Simulation summary

ZnCdSe2 (zinc cadmium selenide) (space group No. 115) | PET-OMAD-S+D3(BJ) (machine-learned potential) | ZnSe–CdSe mixing energy (F-43m endmembers as reference): 11.23 meV per atom